Computed values

Calculations on ZnRh$_5$ [Cmmm, No. 65] with DFT-LDA yield an electronic density of states near the Fermi level (within about 0.2 eV) of 1.344 states/eV per atom. Calculations on HgCd$_2$STe$_2$ [P3m1, No. 156] with PBEsol+D3(BJ) yield a heat of formation of -0.3 eV per atom. Calculations on CuIrW [P4/nmm, No. 129] with PET-OMat-S (machine-learned potential) yield a single-crystal elastic constant C44 of 99.44 GPa, a VRH Poisson's ratio of 0.327, a longitudinal acoustic velocity (polycrystalline average) of 4.471 km s⁻¹, a transverse sound velocity v$_t$ of the polycrystalline aggregate of 2.268 km s⁻¹ and a θ$_D$ from the mean sound velocity of 311.8 K. Calculations on Al$_5$GaSbAs$_5$ [P3m1, No. 156] (-3% (0001) biaxial strain) with GW (G0W0 from HSE06) yield a calculated band-gap energy of 1.1 eV. Calculations on Co$_2$TaB$_4$ [Immm, No. 71] with BEEF-vdW yield a volume per atom of 9 A^3/atom. With evGW0@r2SCAN, we obtain for Ir$_4$As$_4$Te$_3$Se [R3, No. 146] a calculated band-gap energy of 1.3 eV. Calculations on SiWO$_5$ [C2/c, No. 15] with DFT (r2SCAN) yield a volume per atom of 13 A^3/atom. Calculations on Cd2Hg3SSeTe3 [Cm] with DFT (PBEsol) yield a modulus of rigidity (Hill average) of 14.46 GPa, an E$_{VRH}$ of 39.23 GPa, an ω$_{max}$(Γ) of the simulation cell of 259.4 cm^-1, an enthalpy of mixing ΔH$_{mix}$ from the Cm end members Cd$_5$SSeTe$_3$ and Hg$_5$SSeTe$_3$ of -2.656 meV atom⁻¹, a VRH Poisson's ratio of 0.356 and a longitudinal acoustic velocity (polycrystalline average) of 3.029 km s⁻¹. Calculations on Zn$_5$Zr [P2/m, No. 10] with DFT (PBEsol) yield an electronic density of states near the Fermi level (within about 0.4 eV) of 0.387 states/eV per atom. In experiments on SiC (P63mc), the Debye temperature is 1297 K (4H). With DFT (PBEsol), we obtain for 4H-SiC a θ$_D$ from the mean sound velocity of 1144 K. Calculations on Pt$_3$La$_4$O$_8$ [I4/mmm, No. 139] (same cell size and shape as La$_4$Ni$_3$O$_8$) with DFT (r2SCAN) (remark: without LO-TO splitting) yield a highest phonon wavenumber at q = 0 (without LO–TO splitting) of 786 cm^-1. Calculations on Ga$_2$BaSi$_2$ [P$\bar{3}$m1, No. 164] (same cell size and shape as BaAl$_2$Si$_2$) with DFT (r2SCAN) yield a calculated band-gap energy of 0.0 eV. With DFT (r2SCAN), we obtain for SnPdF$_6$ [R$\bar{3}$, No. 148] (remark: doubtful: two programs disagree under PBEsol) a volume per atom of 15 A^3/atom. Calculations on Bi$_2$Cr$_3$ [R$\bar{3}$m, No. 166] with DFT (PBEsol) yield an electronic density of states near the Fermi level (within about 0.2 eV) of 0.668 states/eV per atom, a modulus of rigidity (Hill average) of 38.22 GPa, an E$_{VRH}$ of 99.52 GPa, a single-crystal elastic constant C11 of 116.0 GPa, a single-crystal elastic constant C12 of 59.37 GPa and a single-crystal elastic constant C13 of 61.40 GPa. Calculations on Pb$_2$Ru [I4/mcm, No. 140] with OFR2 yield a volume per atom of 21 A^3/atom. Calculations on HgSrF$_4$ [P4/nmm, No. 129] (2/2 SL) with SevenNet-l3i5 (machine-learned potential) yield a modulus of rigidity (Hill average) of 10.31 GPa, an E$_{VRH}$ of 29.73 GPa and a VRH Poisson's ratio of 0.442.